Relaxed structures from a DFT study of interstitial O near the interface of SiO2 on 4H-SiC(11-20)

They can include metastable forms and reference structures, such as a clean host or a free molecule. Learned potentials proposed many of the starting structures, and made any amorphous part.

A periodic cell (C160H8O115Si212, charge -1, net moment 1 μB), relaxed in HSE06:
495
Lattice="10.6618 10.0772 0 -10.6618 10.0772 0 0.455 0.5969 26.1351" pbc="T T T"
C -2.56 12.184 0.545
C 8.103 12.185 0.544
C -4.243 9.512 0.631
C 6.414 9.514 0.632
Si -7.863 10.224 0.635
Si 2.804 10.221 0.639
C -7.833 12.145 0.591
C 2.829 12.142 0.605
Si 4.572 5.176 0.726
C -6.104 7.07 0.686
C 4.548 7.066 0.662
Si -4.314 7.613 0.681
Si 6.342 7.613 0.676
Si -2.542 10.282 0.735
Si 8.117 10.281 0.734
Si 4.573 15.259 0.74
C -0.607 17.291 0.749
Si 1.027 2.63 0.773
C 0.937 4.526 0.791
C -4.323 4.591 0.839
Si -0.737 5.349 0.801
C -0.612 7.218 0.751
C -9.586 9.506 0.754
C 1.082 9.509 0.77
Si 1.026 12.706 0.785
Si -4.331 12.797 0.781
Si 6.332 12.799 0.786
C 0.938 14.603 0.797
C -4.324 14.666 0.834
Si -0.736 15.423 0.801
Si 1.172 7.666 0.91
Si 1.181 17.741 0.894
Si -1.639 2.724 2.147
Si -1.64 12.801 2.149
Si 0.127 0.166 2.228
C 3.687 4.545 2.247
C -3.385 7.103 2.237
C 7.274 7.103 2.232
Si -1.612 7.768 2.244
C -6.988 9.612 2.205
C 3.678 9.609 2.207
C -1.643 9.655 2.244
C 9.016 9.653 2.243
Si -5.212 10.219 2.171
Si 0.129 10.247 2.237
Si 5.452 10.219 2.176
Si -6.963 12.738 2.189
Si 3.699 12.738 2.199
Si -1.611 17.844 2.241
C 0.122 2.051 2.267
C -1.631 4.616 2.281
Si -3.408 5.22 2.324
Si 1.914 5.156 2.297
Si -6.939 7.708 2.264
Si 3.722 7.705 2.255
C -5.2 12.108 2.267
C 0.121 12.13 2.279
C 5.463 12.108 2.272
C 3.687 14.622 2.258
C -1.632 14.693 2.282
Si 1.915 15.235 2.302
Si -3.409 15.297 2.32
C 1.987 7.026 2.386
C 1.987 17.105 2.382
C -4.302 9.614 3.732
C 6.36 9.613 3.736
C -7.867 12.134 3.742
C -2.527 12.163 3.728
C 8.136 12.163 3.727
Si 1.014 2.677 3.797
C -4.31 4.569 3.825
C 1.02 4.558 3.825
Si -0.747 5.211 3.814
Si 4.582 5.196 3.785
C -6.045 7.096 3.786
C -0.74 7.112 3.79
C 4.617 7.096 3.779
Si -4.279 7.729 3.774
Si 1.041 7.717 3.833
Si 6.384 7.729 3.773
C -9.633 9.607 3.767
C 1.032 9.607 3.773
Si -7.86 10.242 3.752
Si 2.804 10.241 3.756
Si -2.532 10.271 3.767
Si 8.13 10.27 3.768
C 2.795 12.133 3.751
Si -4.309 12.757 3.787
Si 1.015 12.755 3.805
Si 6.353 12.756 3.791
C -4.31 14.647 3.822
C 1.02 14.637 3.831
Si -0.747 15.289 3.815
Si 4.581 15.274 3.793
C -0.742 17.19 3.79
Si 1.039 17.794 3.829
Si 0.135 0.168 5.309
C 0.129 2.058 5.326
Si -1.643 2.693 5.295
C -1.64 4.58 5.336
C 3.691 4.574 5.319
Si -3.416 5.208 5.343
Si 1.918 5.203 5.342
C -3.402 7.104 5.314
C 7.259 7.104 5.316
Si -6.958 7.724 5.313
Si -1.633 7.734 5.32
Si 3.705 7.723 5.311
C -6.97 9.613 5.291
C -1.644 9.625 5.303
C 3.693 9.612 5.297
C 9.016 9.625 5.305
Si -5.196 10.244 5.285
Si 0.137 10.246 5.314
Si 5.467 10.244 5.291
C -5.197 12.137 5.317
C 0.13 12.136 5.334
C 5.465 12.136 5.322
Si -6.975 12.761 5.291
Si -1.642 12.771 5.296
Si 3.687 12.76 5.299
C 3.69 14.65 5.326
C -1.639 14.658 5.338
Si -3.415 15.285 5.341
Si 1.917 15.281 5.349
Si -1.633 17.811 5.321
C 1.929 7.098 5.353
C 1.927 17.176 5.353
C -6.071 7.102 6.843
C 4.592 7.103 6.843
Si -4.298 7.73 6.844
Si 6.365 7.73 6.848
C -9.638 9.619 6.847
C -4.306 9.618 6.827
C 6.355 9.618 6.835
Si -7.861 10.248 6.831
Si 2.803 10.247 6.839
Si -2.53 10.253 6.839
Si 8.13 10.252 6.843
C -7.865 12.142 6.828
C -2.533 12.147 6.837
C 2.798 12.141 6.838
C 8.127 12.146 6.837
Si 1.019 2.688 6.86
C -4.306 4.577 6.871
C 1.026 4.577 6.871
Si -0.748 5.212 6.863
Si 4.584 5.209 6.854
C -0.74 7.108 6.853
Si 1.035 7.73 6.871
C 1.026 9.619 6.851
Si -4.31 12.767 6.853
Si 1.021 12.767 6.868
Si 6.351 12.765 6.859
C -4.304 14.656 6.869
C 1.027 14.655 6.882
Si -0.747 15.29 6.867
Si 4.582 15.285 6.86
C -0.742 17.186 6.856
Si 1.033 17.807 6.872
C 0.126 2.07 8.399
Si -1.648 2.694 8.383
C -1.639 4.582 8.39
C 3.694 4.58 8.386
Si -3.414 5.212 8.398
Si 1.92 5.213 8.401
C -3.404 7.107 8.376
C 1.928 7.109 8.397
C 7.257 7.109 8.383
Si -6.962 7.729 8.373
Si -1.631 7.734 8.384
Si 3.702 7.73 8.376
C -6.973 9.618 8.362
C -1.641 9.623 8.373
C 3.69 9.619 8.376
C 9.017 9.624 8.379
Si -5.198 10.251 8.367
Si 0.134 10.256 8.389
Si 5.464 10.25 8.379
Si 10.792 10.254 8.386
C -5.201 12.146 8.386
C 0.13 12.15 8.406
C 5.46 12.144 8.395
Si -6.978 12.769 8.367
Si -1.645 12.774 8.383
Si 3.684 12.767 8.379
C -1.635 14.662 8.393
C 3.693 14.656 8.395
Si -3.41 15.292 8.399
Si 1.919 15.29 8.417
C 1.925 17.186 8.4
Si -1.631 17.812 8.39
Si 1.013 2.698 9.941
C -4.302 4.582 9.934
C 1.03 4.585 9.934
Si -0.743 5.215 9.917
Si 4.589 5.214 9.922
C -6.064 7.103 9.892
C -0.731 7.109 9.911
C 4.599 7.107 9.897
Si -4.29 7.734 9.907
Si 1.039 7.739 9.927
Si 6.373 7.735 9.919
C -9.646 9.63 9.92
C -4.308 9.624 9.9
C 1.02 9.631 9.926
C 6.35 9.625 9.918
Si -7.868 10.251 9.896
Si -2.533 10.255 9.906
Si 2.797 10.252 9.916
Si 8.126 10.254 9.917
C -7.876 12.144 9.888
C 2.79 12.144 9.905
C 8.119 12.149 9.919
C -2.539 12.15 9.915
Si -4.315 12.774 9.929
Si 6.344 12.771 9.938
C -4.297 14.663 9.933
Si -0.74 15.295 9.927
Si 4.584 15.288 9.932
C -0.734 17.19 9.921
Si 1.037 17.815 9.933
Si 1.017 12.777 9.953
C 1.034 14.665 9.961
C -1.627 4.588 11.447
C 3.691 4.576 11.447
C -3.373 7.112 11.429
C 7.288 7.116 11.446
Si -6.953 7.723 11.417
Si -1.604 7.742 11.446
Si 3.712 7.726 11.426
C -6.976 9.613 11.417
C -1.642 9.626 11.431
C 9.011 9.632 11.448
Si -5.214 10.261 11.43
Si -6.995 12.772 11.416
Si 3.669 12.77 11.438
C 0.109 2.093 11.496
Si -1.661 2.7 11.456
Si -3.403 5.216 11.463
Si 1.928 5.223 11.467
C 1.936 7.117 11.452
C 3.682 9.616 11.453
Si 0.128 10.272 11.467
Si 5.447 10.261 11.456
Si 10.785 10.271 11.462
C -5.221 12.153 11.46
C 0.115 12.173 11.506
C 5.445 12.154 11.48
Si -1.657 12.78 11.456
C -1.621 14.668 11.454
C 3.695 14.651 11.469
Si -3.4 15.296 11.47
Si 1.93 15.303 11.51
C 1.934 17.195 11.46
Si -1.602 17.821 11.464
C -6.003 7.048 12.88
C 4.66 7.049 12.893
Si -4.273 7.748 12.937
C -4.341 9.634 12.948
Si -7.886 10.254 12.939
C -7.932 12.131 12.886
C 2.734 12.132 12.915
Si 1.014 2.742 13.043
C -4.281 4.584 13.016
C 1.078 4.638 13.034
Si -0.714 5.246 12.96
Si 4.586 5.171 12.993
C -0.704 7.127 12.988
Si 1.077 7.76 13.001
Si 6.4 7.751 12.964
C -9.654 9.646 12.986
C 1.002 9.636 13.002
C 6.31 9.642 12.988
Si -2.571 10.223 12.954
Si 8.092 10.234 12.988
Si 2.767 10.252 12.986
C -2.591 12.108 12.962
C 8.084 12.135 12.986
Si -4.336 12.778 13.014
Si 6.33 12.778 13.037
C -4.305 14.662 13.006
Si -0.697 15.333 12.992
Si 4.6 15.251 13.013
C -0.695 17.206 13
Si 1.086 17.847 13.017
Si 1.015 12.824 13.062
C 1.087 14.725 13.11
C -1.779 14.615 14.285
Si -1.685 2.752 14.428
Si -6.797 7.722 14.367
Si 3.859 7.701 14.383
C -6.911 9.569 14.399
C -1.67 9.573 14.445
Si -7.096 12.684 14.409
Si 3.569 12.705 14.437
Si -1.705 12.781 14.413
C -1.631 4.632 14.465
Si -3.383 5.321 14.496
C -3.4 7.18 14.487
C 2.078 7.222 14.514
C 7.28 7.177 14.521
Si -1.64 7.717 14.511
C 3.714 9.542 14.478
C 9.004 9.562 14.457
Si -5.193 10.244 14.524
Si 0.038 10.238 14.505
Si 10.704 10.25 14.488
C -5.306 12.136 14.532
Si -3.42 15.4 14.512
C 2.089 17.355 14.531
Si -1.598 17.771 14.547
C 0.058 2.07 14.566
C 3.715 4.509 14.571
Si 1.99 5.341 14.581
Si 5.444 10.241 14.575
C 0.06 12.14 14.57
C 5.356 12.141 14.566
C 3.735 14.606 14.599
Si 2.011 15.47 14.673
H -2.174 9.95 15.343
H 8.519 9.94 15.364
H -7.788 12.189 15.612
H 2.879 12.184 15.633
O -5.904 7.319 15.706
O 4.752 7.289 15.718
O -7.56 9.641 15.686
O 0.958 5.082 15.805
O -0.96 6.941 15.832
O -4.451 9.502 15.789
O 3.052 9.492 15.783
O 6.195 9.485 15.827
O -5.171 12.78 15.824
O -0.86 17.052 15.828
O 0.598 19.641 15.845
O -4.234 5.032 15.859
Si -0.647 5.333 15.896
Si 1.782 8.417 15.945
O 0.56 9.476 15.851
O 8.462 12.436 15.95
O 0.361 12.613 15.918
O 5.479 12.788 15.861
O -4.279 15.119 15.868
O 0.338 2.469 15.951
Si 6.286 7.84 15.973
Si -4.37 7.858 15.953
O -2.179 12.459 15.959
Si -5.698 14.349 15.982
Si 4.988 14.374 16.009
O 1.151 15.255 16.023
Si 1.867 18.64 15.959
Si -0.127 15.936 16.794
Si -0.965 2.828 16.922
Si -0.939 13.054 16.857
O -1.107 14.651 17.022
O -1.056 4.446 17.198
O 1.666 7.603 17.322
O 4.301 4.517 17.419
O -3.728 7.524 17.404
O 6.881 7.5 17.44
O 1.946 17.963 17.352
O 4.354 14.673 17.451
O 0.248 16.533 18.203
O -0.952 2.097 18.322
O -0.876 12.395 18.301
Si 1.65 7.755 18.929
Si -3.61 8.121 18.923
Si 7.069 8.137 18.931
Si 1.415 17.585 18.916
O 8.476 8.917 18.998
O -2.213 8.965 19.004
Si -6.177 14.237 18.978
Si 4.472 14.334 19.024
O -5.021 8.874 19.141
O 5.736 9.043 19.137
O 3.217 7.986 19.269
O 0.505 8.851 19.262
O -6.609 12.722 19.253
O 4.077 12.795 19.253
O 0.497 18.917 19.306
O -4.627 14.396 19.375
O 3.09 17.853 19.369
O 6.02 14.487 19.452
O -7.144 10.269 19.633
O 3.56 10.384 19.667
O 1.319 6.431 19.809
Si -1.305 12.296 19.846
Si -1.373 2.112 19.88
O 3.599 5.153 19.866
Si -6.493 8.821 19.859
Si 4.306 9 19.877
Si -0.911 9.259 19.942
O 3.52 15.237 19.922
Si -0.901 19.267 19.979
O -3.43 7.068 20.13
O -2.87 12.598 20.057
O 7.738 12.585 20.05
O 7.098 7.094 20.158
Si -7.387 11.707 20.225
O 1.717 2.04 20.254
O -0.942 10.813 20.303
Si 3.292 11.827 20.252
O 1.722 12.16 20.278
O 1.281 16.641 20.316
O 9.629 10.736 20.425
Si -3.808 13.771 20.621
Si 6.866 13.798 20.644
O -0.528 3.169 20.755
Si 2.38 5.665 20.778
O -0.499 13.302 20.809
Si 2.41 15.764 20.991
Si 0.958 2.969 21.326
O -2.886 4.861 21.316
O -2.975 14.954 21.317
O -0.949 8.54 21.38
O -6.166 8.578 21.439
O 4.542 8.635 21.432
Si 0.979 13.059 21.395
O -1.036 18.511 21.396
O 1.633 4.425 21.47
Si -3.417 6.356 21.578
O 1.72 14.45 21.643
Si -3.541 16.431 21.591
O -4.824 13.245 21.738
O -6.924 11.784 21.773
O 3.749 11.876 21.797
O 5.875 13.3 21.797
O 2.979 6.588 21.972
O 5.604 6.338 22.175
O -4.897 6.396 22.216
O 3.162 16.493 22.23
Si -6.198 7.329 22.449
Si 4.355 7.343 22.381
O -2.439 6.992 22.698
Si -5.666 12.239 22.652
Si 5.015 12.291 22.683
O -2.613 17.079 22.745
O 1.009 2.282 22.806
Si -1.644 8.385 22.815
O 0.987 12.297 22.845
Si -1.719 18.422 22.831
O -4.769 10.971 23.032
O 5.882 10.994 23.036
O -2.682 9.557 23.184
O 7.955 9.562 23.195
O 4.344 7.856 23.911
O -6.168 7.898 23.963
O -0.496 8.314 23.963
Si -3.476 10.726 23.958
Si 7.175 10.737 23.963
O -2.59 12.086 23.967
O 8.07 12.091 23.97
O -6.148 12.968 24.007
O -0.564 18.344 23.978
O -0.621 3.752 24.076
O 4.538 12.987 24.05
O -0.616 13.822 24.088
Si 0.859 3.117 24.177
Si 0.855 13.165 24.199
O 2.22 4.008 24.368
O 2.213 14.054 24.398
O -3.063 4.55 24.468
O -3.062 14.621 24.467
Si -2.017 3.291 24.774
Si -2.016 13.363 24.774
Si 3.646 3.646 25.12
Si 3.642 13.73 25.145
Si -6.68 8.345 25.404
Si 3.946 8.332 25.387
Si -0.349 8.98 25.418
O -4.179 10.468 25.422
O 6.471 10.479 25.428
Si -0.365 19.042 25.412
O 4.329 5.068 25.544
Si -2.888 5.782 25.532
O -3.208 7.401 25.492
O 7.451 7.399 25.492
O -6.783 9.98 25.508
O 3.864 9.969 25.501
Si -2.886 15.856 25.528
O 0.966 20.013 25.546
O 0.976 9.95 25.562
O -1.506 10.105 25.555
O 9.151 10.103 25.556
O 4.315 15.157 25.565
O 0.766 2.439 25.651
O -1.279 5.638 25.704
O 2.462 7.73 25.73
O 0.75 12.506 25.68
H -4.65 12.962 25.749
O -1.28 15.713 25.705
O 2.491 17.816 25.72
H 6.013 12.966 25.756
H 1.916 5.521 26.054
H 1.917 15.595 26.06

A periodic cell (C160H8O115Si212, charge -2), relaxed in HSE06:
495
Lattice="10.6618 10.0772 0 -10.6618 10.0772 0 0.455 0.5969 26.1351" pbc="T T T"
C -2.56 12.184 0.544
C 8.103 12.184 0.545
C -4.242 9.511 0.63
C 6.414 9.513 0.635
Si -7.863 10.223 0.635
Si 2.805 10.22 0.638
C -7.833 12.144 0.59
C 2.83 12.141 0.603
Si 4.572 5.175 0.727
C -6.104 7.069 0.687
C 4.547 7.065 0.662
Si -4.313 7.612 0.682
Si 6.341 7.613 0.677
Si -2.542 10.281 0.735
Si 8.117 10.28 0.736
Si 4.573 15.258 0.741
C -0.607 17.291 0.749
Si 1.027 2.629 0.773
C 0.937 4.526 0.791
C -4.323 4.59 0.839
Si -0.737 5.348 0.802
C -0.612 7.218 0.752
C -9.586 9.506 0.754
C 1.083 9.508 0.77
Si 1.025 12.704 0.779
Si -4.331 12.796 0.781
Si 6.332 12.798 0.788
C 0.938 14.602 0.793
C -4.324 14.666 0.833
Si -0.737 15.423 0.8
Si 1.172 7.665 0.911
Si 1.181 17.741 0.895
Si -1.639 2.723 2.148
Si -1.639 12.801 2.149
Si 0.128 0.165 2.229
C 3.686 4.545 2.247
C -3.384 7.102 2.237
C 7.274 7.103 2.232
Si -1.611 7.768 2.246
C -6.987 9.611 2.205
C 3.678 9.608 2.207
C -1.643 9.654 2.244
C 9.017 9.652 2.244
Si -5.211 10.219 2.172
Si 0.13 10.246 2.238
Si 5.452 10.218 2.179
Si -6.964 12.737 2.189
Si 3.699 12.737 2.199
Si -1.61 17.843 2.243
C 0.122 2.05 2.266
C -1.631 4.615 2.281
Si -3.408 5.22 2.325
Si 1.914 5.155 2.298
Si -6.939 7.707 2.265
Si 3.722 7.705 2.257
C -5.2 12.107 2.265
C 0.122 12.129 2.275
C 5.463 12.107 2.272
C 3.687 14.621 2.257
C -1.632 14.692 2.28
Si 1.915 15.234 2.301
Si -3.409 15.296 2.321
C 1.987 7.025 2.387
C 1.987 17.105 2.381
C -4.302 9.613 3.731
C 6.36 9.613 3.737
C -7.867 12.133 3.741
C 2.795 12.132 3.749
C -2.527 12.163 3.726
C 8.135 12.162 3.727
Si 1.014 2.676 3.798
C -4.31 4.568 3.825
C 1.02 4.558 3.825
Si -0.747 5.21 3.816
Si 4.582 5.196 3.787
C -6.045 7.096 3.786
C -0.74 7.112 3.79
C 4.617 7.095 3.779
Si -4.278 7.729 3.775
Si 1.041 7.717 3.835
Si 6.385 7.728 3.775
C -9.632 9.606 3.767
C 1.032 9.606 3.773
Si -7.86 10.241 3.753
Si 2.804 10.24 3.758
Si -2.532 10.27 3.768
Si 8.13 10.269 3.77
Si -4.309 12.756 3.788
Si 1.015 12.755 3.804
Si 6.353 12.755 3.793
C -4.31 14.646 3.82
C 1.02 14.636 3.828
Si -0.747 15.288 3.815
Si 4.581 15.273 3.794
C -0.742 17.189 3.79
Si 1.039 17.794 3.83
Si 0.135 0.167 5.311
C 0.129 2.057 5.326
Si -1.643 2.692 5.297
C -1.64 4.579 5.335
C 3.691 4.573 5.318
Si -3.416 5.207 5.345
Si 1.918 5.202 5.344
C -3.402 7.103 5.314
C 7.259 7.104 5.315
Si -6.958 7.723 5.315
Si -1.632 7.734 5.322
Si 3.706 7.723 5.314
C -6.97 9.613 5.29
C -1.644 9.625 5.302
C 3.693 9.612 5.297
C 9.016 9.624 5.305
Si -5.195 10.244 5.287
Si 0.137 10.246 5.315
Si 5.467 10.243 5.294
C -5.197 12.137 5.315
C 0.131 12.136 5.331
C 5.465 12.135 5.322
Si -6.975 12.76 5.292
Si -1.642 12.771 5.297
Si 3.687 12.759 5.301
C 3.691 14.649 5.325
C -1.639 14.658 5.333
Si -3.414 15.285 5.343
Si 1.917 15.28 5.35
Si -1.633 17.81 5.324
C 1.929 7.098 5.353
C 1.927 17.176 5.352
C -6.071 7.102 6.842
C 4.592 7.103 6.842
Si -4.298 7.73 6.846
C -9.638 9.618 6.846
C -4.305 9.618 6.826
C 6.355 9.618 6.835
Si -7.861 10.247 6.832
Si 2.803 10.247 6.842
Si -2.53 10.254 6.842
Si 8.13 10.251 6.846
C -7.866 12.142 6.827
C -2.533 12.147 6.835
C 2.798 12.141 6.836
C 8.127 12.145 6.837
Si 1.019 2.688 6.862
C -4.306 4.577 6.87
C 1.026 4.577 6.87
Si -0.748 5.212 6.865
Si 4.585 5.208 6.856
C -0.74 7.108 6.853
Si 1.035 7.73 6.874
Si 6.366 7.729 6.852
C 1.026 9.619 6.851
Si -4.309 12.767 6.855
Si 1.02 12.767 6.87
Si 6.35 12.765 6.861
C -4.304 14.656 6.867
C 1.028 14.655 6.879
Si -0.747 15.29 6.866
Si 4.581 15.284 6.862
C -0.742 17.187 6.855
Si 1.033 17.806 6.875
C 0.126 2.07 8.397
Si -1.649 2.693 8.385
C -1.64 4.581 8.389
C 3.694 4.581 8.384
Si -3.415 5.212 8.401
Si 1.92 5.213 8.403
C -3.405 7.107 8.375
C 1.927 7.109 8.397
C 7.257 7.109 8.383
Si -6.963 7.729 8.375
Si -1.631 7.735 8.387
Si 3.703 7.73 8.379
C -6.972 9.618 8.361
C -1.641 9.624 8.372
C 3.69 9.618 8.376
C 9.017 9.623 8.379
Si 5.465 10.249 8.383
Si -5.197 10.252 8.37
Si 0.134 10.257 8.392
Si 10.792 10.253 8.388
C -5.201 12.146 8.384
C 5.46 12.144 8.394
C 0.13 12.15 8.405
Si -6.977 12.769 8.369
Si -1.645 12.776 8.386
Si 3.683 12.767 8.381
C -1.634 14.663 8.383
C 3.693 14.655 8.393
Si -3.408 15.29 8.402
Si 1.918 15.289 8.42
C 1.925 17.185 8.4
Si -1.63 17.81 8.396
Si 1.013 2.697 9.942
C -4.302 4.581 9.934
C 1.027 4.585 9.933
Si -0.744 5.216 9.919
Si 4.592 5.212 9.925
C -6.064 7.103 9.891
C -0.732 7.11 9.912
C 4.599 7.107 9.896
Si -4.291 7.735 9.909
Si 1.038 7.741 9.93
Si 6.377 7.731 9.926
C -9.645 9.63 9.919
C -4.307 9.623 9.898
C 1.02 9.632 9.926
C 6.35 9.623 9.918
Si -7.868 10.251 9.897
Si -2.532 10.259 9.91
Si 2.796 10.252 9.919
Si 8.126 10.25 9.922
C -7.876 12.144 9.886
C 2.79 12.144 9.903
C 8.119 12.148 9.918
C -2.538 12.151 9.914
Si -4.313 12.775 9.932
Si 6.344 12.769 9.941
C -4.297 14.662 9.931
Si -0.743 15.292 9.929
Si 4.582 15.287 9.935
C -0.733 17.19 9.921
Si 1.035 17.812 9.938
Si 1.014 12.78 9.958
C 1.036 14.665 9.956
C -1.629 4.588 11.447
C 3.687 4.577 11.443
C -3.374 7.111 11.429
C 7.29 7.112 11.446
Si -6.956 7.722 11.419
Si -1.605 7.747 11.448
Si 3.714 7.725 11.429
C -6.975 9.613 11.413
C -1.641 9.628 11.432
C 9.011 9.629 11.449
Si -5.213 10.264 11.431
Si -6.992 12.774 11.417
Si 3.667 12.77 11.44
C -1.612 14.673 11.437
C 0.108 2.092 11.493
Si -1.661 2.698 11.458
Si -3.405 5.216 11.465
Si 1.928 5.225 11.467
C 1.935 7.119 11.452
C 3.682 9.616 11.452
Si 0.126 10.279 11.471
Si 5.448 10.258 11.46
Si 10.784 10.268 11.464
C -5.221 12.153 11.459
C 0.116 12.176 11.505
C 5.445 12.152 11.479
Si -1.659 12.792 11.464
C 3.694 14.651 11.467
Si -3.391 15.286 11.481
Si 1.92 15.301 11.516
C 1.934 17.195 11.461
Si -1.598 17.811 11.479
C -6.005 7.048 12.881
C 4.66 7.049 12.891
Si -4.274 7.752 12.937
C -4.337 9.634 12.946
Si -7.886 10.254 12.935
C -7.932 12.132 12.883
C 2.734 12.132 12.912
Si 1.016 2.742 13.04
C -4.283 4.583 13.017
C 1.076 4.639 13.032
Si -0.714 5.248 12.96
Si 4.595 5.169 12.992
C -0.705 7.129 12.989
Si 6.408 7.738 12.973
Si 1.075 7.765 13.002
C -9.653 9.644 12.984
C 0.999 9.64 13.003
C 6.311 9.637 12.988
Si -2.569 10.242 12.959
Si 8.094 10.226 12.993
Si 2.765 10.254 12.988
C -2.584 12.114 12.968
C 8.083 12.132 12.986
Si -4.324 12.787 13.014
Si 6.329 12.775 13.039
C -4.313 14.663 13.006
Si -0.738 15.306 13.043
Si 4.595 15.25 13.014
C -0.694 17.2 13.01
Si 1.076 17.84 13.022
Si 1.01 12.833 13.071
C 1.084 14.728 13.104
Si -1.686 2.753 14.426
Si -6.801 7.722 14.368
Si 3.86 7.698 14.381
C -6.907 9.57 14.389
C -1.672 9.577 14.446
Si -7.093 12.687 14.408
Si 3.566 12.703 14.435
Si -1.701 12.879 14.409
C -1.707 14.662 14.381
C -1.633 4.632 14.464
Si -3.385 5.323 14.496
C -3.401 7.181 14.488
C 2.076 7.224 14.512
C 7.288 7.165 14.52
Si -1.642 7.725 14.511
C 3.714 9.54 14.477
C 9.006 9.555 14.46
Si -5.191 10.249 14.518
Si 0.03 10.26 14.509
Si 10.701 10.25 14.484
C -5.306 12.138 14.527
Si -3.339 15.362 14.506
C 2.086 17.359 14.54
C 0.056 2.073 14.56
C 3.713 4.511 14.568
Si 1.994 5.343 14.578
Si 5.447 10.233 14.577
C 5.355 12.137 14.568
C 0.057 12.154 14.572
C 3.731 14.606 14.599
Si -1.591 17.752 14.568
Si 1.991 15.467 14.671
H -2.174 9.966 15.339
H 8.522 9.939 15.365
H -7.793 12.191 15.605
H 2.878 12.183 15.631
O -5.904 7.321 15.707
O 4.747 7.283 15.716
O -7.556 9.654 15.673
O 0.958 5.085 15.803
O -0.963 6.942 15.833
O -4.454 9.505 15.788
O 0.558 9.479 15.848
O 3.052 9.494 15.782
O 6.194 9.47 15.826
O -5.181 12.779 15.822
O 0.605 19.664 15.846
O 0.341 2.473 15.944
O -4.237 5.033 15.861
Si -0.647 5.336 15.892
Si 1.78 8.424 15.939
O -2.187 12.471 15.948
O 0.357 12.62 15.922
O 5.481 12.788 15.861
O -4.267 15.12 15.85
O -0.851 17.107 15.891
Si 6.291 7.817 15.962
Si -4.372 7.864 15.951
O 8.465 12.439 15.951
Si -5.679 14.359 15.967
Si 4.984 14.373 16.005
O 1.148 15.258 16.028
Si 1.87 18.657 15.961
Si -0.138 15.925 16.801
Si -0.959 2.831 16.916
Si -0.954 13.065 16.852
O -1.053 4.449 17.196
O -1.053 14.638 17.202
O 1.667 7.611 17.321
O 4.314 4.519 17.41
O -3.731 7.533 17.406
O 6.867 7.494 17.445
O 1.988 18.045 17.38
O 4.355 14.669 17.452
O 0.306 16.557 18.187
O -0.937 2.102 18.318
O -0.913 12.312 18.269
Si 1.657 7.759 18.924
Si -3.603 8.131 18.922
Si 7.067 8.136 18.926
Si 1.427 17.606 18.913
O 8.479 8.908 18.995
O -2.201 8.967 19.005
Si -6.171 14.231 18.964
Si 4.461 14.333 19.023
O 5.741 9.055 19.146
O -5.008 8.89 19.152
O -6.604 12.714 19.243
O 3.226 7.984 19.267
O 0.517 8.856 19.272
O 4.114 12.781 19.255
O 0.506 18.94 19.317
O -4.625 14.391 19.378
O 3.116 17.83 19.392
O 6.001 14.52 19.474
O -7.15 10.26 19.642
O 3.548 10.38 19.689
O 1.326 6.433 19.803
Si -1.311 12.279 19.818
Si -1.375 2.119 19.869
O 3.6 5.139 19.86
Si -6.482 8.819 19.866
Si 4.31 9.001 19.879
Si -0.901 9.262 19.946
O 3.474 15.204 19.916
O 7.738 12.61 20.021
Si -0.902 19.272 19.975
O -3.425 7.079 20.133
O -2.873 12.583 20.063
O 7.091 7.099 20.16
Si -7.383 11.706 20.219
O 1.72 2.042 20.252
O -0.938 10.81 20.33
Si 3.301 11.835 20.253
O 1.739 12.194 20.268
O 1.273 16.682 20.336
O 9.605 10.741 20.422
Si -3.801 13.766 20.619
Si 6.866 13.812 20.639
O -0.53 3.167 20.756
Si 2.385 5.661 20.769
O -0.502 13.304 20.766
Si 2.39 15.777 20.989
Si 0.959 2.969 21.322
O -2.879 4.868 21.314
O -2.969 14.952 21.313
O -0.944 8.53 21.381
O -6.153 8.582 21.449
O 4.547 8.63 21.434
Si 0.966 13.078 21.376
O -1.038 18.521 21.397
O 1.629 4.427 21.467
Si -3.413 6.361 21.576
Si -3.538 16.428 21.587
O -4.815 13.25 21.746
O 1.678 14.479 21.655
O -6.918 11.79 21.767
O 3.753 11.891 21.801
O 5.898 13.293 21.802
O 2.986 6.58 21.967
O 5.61 6.333 22.182
O -4.891 6.394 22.218
O 3.172 16.486 22.224
Si -6.194 7.326 22.448
Si 4.359 7.337 22.379
Si -5.663 12.242 22.649
O -2.438 6.993 22.703
Si 5.023 12.295 22.684
O -2.609 17.076 22.743
O 1.011 2.284 22.803
Si -1.641 8.385 22.814
O 0.976 12.307 22.827
Si -1.719 18.422 22.829
O -4.768 10.972 23.032
O 5.878 10.991 23.041
O -2.678 9.558 23.183
O 7.951 9.558 23.201
O 4.341 7.851 23.911
O -6.168 7.891 23.966
O -0.494 8.313 23.964
Si -3.474 10.726 23.957
Si 7.173 10.734 23.965
O -2.588 12.085 23.968
O 8.068 12.088 23.972
O -6.149 12.965 24.006
O -0.565 18.345 23.978
O -0.622 3.75 24.077
O 4.549 12.994 24.051
O -0.617 13.826 24.088
Si 0.86 3.117 24.175
Si 0.856 13.168 24.186
O 2.22 4.009 24.368
O 2.218 14.051 24.39
O -3.063 4.548 24.469
O -3.063 14.621 24.467
Si -2.017 3.289 24.775
Si -2.015 13.363 24.774
Si 3.646 3.644 25.119
Si 3.644 13.73 25.143
Si -6.679 8.342 25.405
Si 3.945 8.33 25.387
Si -0.349 8.979 25.419
O -4.177 10.466 25.421
O 6.47 10.479 25.431
Si -0.366 19.042 25.412
O 4.329 5.066 25.545
Si -2.887 5.781 25.533
O -3.207 7.399 25.493
O 7.449 7.399 25.492
O -6.783 9.978 25.508
O 3.863 9.966 25.5
Si -2.887 15.857 25.527
O 0.965 20.013 25.546
O 0.767 2.439 25.649
O 0.977 9.948 25.562
O -1.506 10.104 25.555
O 9.151 10.103 25.557
O 4.314 15.158 25.566
O -1.278 5.638 25.704
O 2.461 7.729 25.731
O 0.753 12.507 25.669
H -4.649 12.962 25.748
O -1.281 15.716 25.703
O 2.49 17.816 25.72
H 6.014 12.966 25.757
H 1.916 5.52 26.055
H 1.917 15.595 26.056
